Mo1 O6 Re1 (Cmmm), (100) in-plane biaxial strain of -0.75%; PET-MAD-S 1.6 (machine-learned potential); strain energy: 2.343 meV atom⁻¹; mean in-plane stress σ∥ (positive = tensile): -3.465 GPa